First-principles data

orthorhombic disilicon dinitride oxide (Cmc21, #36), Cr interstitial migration, q=+2, unpaired electrons: 4 / hybrid DFT (HSE06) / migration barrier (along [0 0 1]): 0.28 eV
Sr2Ga3Si (Fmmm, #69), Sr vacancy hopping, path: the easiest / r²SCAN on a learned potential's paths / migration barrier: 1.44 eV
rock-salt magnesia (Fm-3m, #225), As interstitial migration, q=+3 / DFT (r2SCAN) / migration barrier (in all three dimensions): 1.90 eV
diamond-cubic silicon (Fd-3m, #227), vanadium interstitial migration, q=+2, unpaired electrons: 3 / DFT (r2SCAN) / migration barrier (in all three dimensions): 1.59 eV
bixbyite yttrium(III) oxide, Co interstitial migration, q=+1, unpaired electrons: 2 / RPA+ on HSE06's orbitals (remark: this method missed its lab check) / migration barrier (in all three dimensions): 1.11 eV
GaN, Si migration by the interstitial mechanism, wurtzite, charge +4 / DFT (r2SCAN) (remark: In r2SCAN another form that isn't compact lies up to 0.1 eV below the one that the barrier counts from; this method missed its lab check) / migration barrier (within the (0 0 1) plane): 1.90 eV
zinc-blende ZnS (F-43m, #216), Ni interstitial migration, q=+1, unpaired electrons: 1 / DFT (r2SCAN) (remark: The lowest form's or the saddle's largest moves, in the smaller cell and then in HSE06, add up to over 0.8 Å, so HSE06's value is less sure) / migration barrier (in all three dimensions): 0.28 eV
corundum aluminium oxide (R-3c, #167), K interstitial migration, q=+1 / hybrid DFT (HSE06) / migration barrier (within the (0 0 1) plane): 2.81 eV
polar orthorhombic hafnium dioxide, Be interstitial migration, q=+2 / RPA+ on HSE06's orbitals (remark: this method missed its lab check) / migration barrier (along [0 0 1]): 0.87 eV
3C-silicon carbide, H interstitial migration, q=+1 / CCSD(T) embedded in RPA+ (remark: this method missed its lab check) / migration barrier (in all three dimensions): 0.60 eV
diamond-cubic germanium (Fd-3m, #227), Ca interstitial migration, q=+2 / hybrid DFT (HSE06) / migration barrier (in all three dimensions): 1.45 eV
AlN (P63mc), H migration by the interstitial mechanism, wurtzite, charge -1 / hybrid DFT (HSE06) / migration barrier (along [0 0 1]): 1.84 eV
bixbyite scandium(III) oxide (Ia-3, #206), Zn interstitial migration, q=+2 / hybrid DFT (HSE06) / migration barrier (in all three dimensions): 0.78 eV
GaAs, La migration by the interstitial mechanism, zinc-blende, charge +3 / RPA+ on HSE06's orbitals / migration barrier (in all three dimensions): 1.29 eV
ZnO (P63mc), Ag migration by the interstitial mechanism, wurtzite, charge +1 / DFT (r2SCAN) / migration barrier (within the (0 0 1) plane): 0.41 eV / upper bound on the migration barrier (in all three dimensions): 0.48 eV
rhombohedral lithium tantalate (R3c, #161), H interstitial migration, q=+1 / DFT (r2SCAN) / migration barrier (along [1 -1 -1]): 0.54 eV / upper bound on the migration barrier (in all three dimensions): 0.88 eV
bcc niobium metal (Im-3m, #229), migration of the Ti_Nb–V_Nb pair / DFT (r2SCAN) / migration barrier (in all three dimensions): 0.50 eV / top of the highest hop in which the guest moves: 0.40 eV / activation energy of diffusion: 3.15 eV / vacancy formation energy: 2.82 eV / solute-vacancy binding energy (positive if they attract): 0.17 eV; vs expt.: Nb (phase not stated): activation energy of diffusion 88.5 kcal/mol (polycrystal, for Ti, 1898 to 2348 K, tracer)
orthorhombic molybdenum nickel boride, B interstitial migration, path: the easiest / r²SCAN on a learned potential's paths / migration barrier: 1.15 eV
ZrO2, Si migration by the interstitial mechanism, monoclinic, charge +4 / CCSD(T) embedded in RPA+ (remark: this method missed its lab check) / migration barrier (within the (1 0 0) plane): 2.51 eV
ordered zinc-blende In0.5Ga0.5As, Pt interstitial migration, q=0 / hybrid DFT (HSE06) / migration barrier (in all three dimensions): 0.65 eV
bixbyite indium sesquioxide (Ia-3, #206), migration of the F_O–V_O pair, q=+1 / DFT (r2SCAN) (remark: r2SCAN's barrier changed by -0.48 eV from the smaller supercell to the larger, so it may not be converged in the cell's size; The final single points moved r2SCAN's barrier by +0.17 eV, so it depends on the k-points, or on which electronic state a run finds; At the lowest form or the saddle a carrier is only weakly bound, and spreads over much of the supercell) / migration barrier (in all three dimensions): 1.38 eV / top of the highest hop in which the guest moves: 1.07 eV
GeO2, B migration by the interstitial mechanism, α-quartz, charge +1 / DFT (r2SCAN) (remark: this method missed its lab check) / migration barrier (in all three dimensions): 2.80 eV
Ga2O3, Cu migration by the interstitial mechanism, β-phase, charge +1 / DFT (r2SCAN) (remark: this method missed its lab check) / migration barrier (along [0 1 0]): 0.21 eV
fluorite-type calcium fluoride (Fm-3m, #225), In interstitial migration, q=+1 / DFT (r2SCAN) (remark: r2SCAN's barrier changed by -0.34 eV from the smaller supercell to the larger, so it may not be converged in the cell's size) / migration barrier (in all three dimensions): 1.64 eV
α-Fe2O3 (R-3c), O migration by the vacancy mechanism, charge: -2, path: the easiest / r²SCAN+U on a learned potential's paths / migration barrier: 1.27 eV
HfSiO4, Cu migration by the interstitial mechanism, zircon-type, charge +2, unpaired electrons: 1 / DFT (r2SCAN) (remark: this method missed its lab check) / migration barrier (along [0 0 1]): 0.33 eV
bcc tungsten (Im-3m, #229), migration of the Zn_W–V_W pair / DFT (r2SCAN) / migration barrier (in all three dimensions): 2.07 eV / top of the highest hop in which the guest moves: 0.38 eV / activation energy of diffusion: 5.45 eV / vacancy formation energy: 3.67 eV / solute-vacancy binding energy (positive if they attract): 0.30 eV
wolframite-type gallium tantalate, O vacancy hopping, ion charge: -2, path: the easiest / HSE06 on a learned potential's paths / migration barrier: 1.34 eV
ordered zinc-blende Si0.5Ge0.5, Br interstitial migration, q=-1 / CCSD(T) embedded in RPA+ (remark: The program warned of gap_may_close; not checked against measurements) / migration barrier (in all three dimensions): 1.32 eV
diamond-cubic carbon, Ti interstitial migration, q=0 / RPA+ on r²SCAN's orbitals / migration barrier (in all three dimensions): 1.56 eV
CaCu2O4 (I41/a, #88), Ca vacancy hopping, ion charge: 2, path: the easiest / HSE06 on a learned potential's paths / migration barrier: 1.72 eV
ordered CuInSe1.5S0.5 (C2, #5), Cu vacancy hopping, ion charge: 1, path: the easiest / HSE06 on a learned potential's paths / migration barrier: 1.10 eV